Relaxed structures from a DFT study of a neutral Y atom on Al's site in clean AlN(0001)-2×2 with Al adatoms

They can include metastable forms, forms that only their symmetry keeps from distorting, and reference structures, such as a clean host or a free molecule. Many lattices were held, and may come from another functional. Learned potentials proposed many of the starting structures, and made any amorphous part.

A slab (62 Al, 3 B, 9 F, 9 H, 60 N and 1 Y atoms), relaxed in r2SCAN+rVV10 with the first 45 atoms held:
144
Lattice="10.7519 0 0 -5.3759 9.3114 0 0 0 27.5" pbc="T T F"
F 0.502 0.077 6
F 2.504 1.078 6
F 7.746 1.948 6
F 5.878 3.181 6
F 7.88 4.182 6
F 2.37 5.052 6
F 0.502 6.285 6
F 2.504 7.286 6
F -3.006 8.156 6
B 1.792 0 6.457
B 7.168 3.104 6.457
B 1.792 6.208 6.457
H 7.168 0 6.987
H -0.896 1.552 6.987
H 4.48 1.552 6.987
H 1.792 3.104 6.987
H -0.896 4.656 6.987
H 4.48 4.656 6.987
H -3.584 6.208 6.987
H -0.896 7.76 6.987
H 4.48 7.76 6.987
N 1.792 0 7.997
N 7.168 0 7.997
N -0.896 1.552 7.997
N 4.48 1.552 7.997
N 1.792 3.104 7.997
N 7.168 3.104 7.997
N -0.896 4.656 7.997
N 4.48 4.656 7.997
N -3.584 6.208 7.997
N 1.792 6.208 7.997
N -0.896 7.76 7.997
N 4.48 7.76 7.997
Al 3.584 0 8.585
Al 8.96 0 8.585
Al 0.896 1.552 8.585
Al 6.272 1.552 8.585
Al -1.792 3.104 8.585
Al 3.584 3.104 8.585
Al 0.896 4.656 8.585
Al 6.272 4.656 8.585
Al -1.792 6.208 8.585
Al 3.584 6.208 8.585
Al -4.48 7.76 8.585
Al 0.896 7.76 8.585
N 6.268 1.545 10.476
N 0.892 1.558 10.503
N -1.794 3.116 10.463
N 3.599 3.107 10.457
N 0.887 4.663 10.463
N 6.268 4.662 10.467
N -1.792 6.207 10.469
N 3.591 6.208 10.476
N 6.262 7.738 10.462
N 0.892 7.766 10.467
N -1.768 9.309 10.462
N 3.574 9.3 10.457
Al 4.479 1.551 11.098
Al 9.82 1.553 11.077
Al 1.808 3.135 11.076
Al 7.159 3.107 11.08
Al -0.894 4.653 11.098
Al 4.488 4.664 11.098
Al 1.793 6.217 11.08
Al 7.168 6.198 11.098
Al -0.888 7.755 11.098
Al 4.481 7.759 11.098
Al -3.566 9.28 11.055
Al 1.781 9.308 11.098
N 9.65 1.55 12.917
N 1.896 3.281 12.917
N -3.481 9.133 12.903
N 4.462 1.553 12.99
N 7.122 3.115 12.972
N -0.888 4.642 12.99
N 4.512 4.689 12.982
N 7.183 6.162 12.981
N 1.805 6.253 12.973
N -0.865 7.724 12.981
N 4.487 7.776 12.99
N 1.747 9.301 12.982
Al 6.261 1.554 13.597
Al 8.895 3.113 13.588
Al 3.624 3.155 13.593
Al 0.921 4.717 13.589
Al 6.273 4.654 13.618
Al -1.786 6.197 13.602
Al 3.588 6.218 13.597
Al 6.297 7.701 13.586
Al 0.896 7.758 13.619
Al -1.754 9.26 13.587
Al 3.519 9.302 13.594
Y 0.898 1.548 13.77
N 8.959 0.016 15.48
N 6.272 1.553 15.48
N 3.57 3.112 15.48
N 8.958 3.089 15.478
N 0.909 4.649 15.478
N 6.272 4.656 15.519
N -1.793 6.209 15.482
N 3.583 6.208 15.48
N -4.467 7.769 15.476
N 0.896 7.76 15.519
N -1.807 9.304 15.477
N 0.895 1.553 16.031
Al 7.166 0.011 16.125
Al 4.474 1.552 16.096
Al 7.166 3.094 16.125
Al -0.894 4.651 16.096
Al 4.471 4.663 16.125
Al -3.575 6.212 16.124
Al 1.801 6.204 16.126
Al -0.905 7.754 16.125
Al 4.483 7.765 16.095
Al 9.739 1.553 16.251
Al 1.849 3.205 16.252
Al -3.526 9.211 16.252
N 4.471 1.552 17.927
N -0.892 4.648 17.928
N 4.484 7.768 17.927
N 7.176 0.006 18.018
N 7.176 3.098 18.018
N 4.47 4.653 18.018
N -3.583 6.219 18.017
N 1.793 6.198 18.018
N -0.906 7.765 18.018
N 9.776 1.552 18.132
N 1.832 3.173 18.132
N -3.545 9.243 18.131
Al 0.896 1.552 18.151
Al 6.271 4.657 18.492
Al 0.896 7.76 18.492
Al 3.63 0.023 18.75
Al 6.254 1.552 18.686
Al 3.631 3.083 18.75
Al -1.783 6.192 18.685
Al 3.593 6.224 18.685
Al 6.229 7.73 18.75
Al 3.579 9.26 18.75
Al -1.797 3.155 18.75
Al 0.853 4.686 18.75
Al 4.564 1.552 20.537
Al -0.939 4.728 20.537
Al 4.438 7.688 20.537
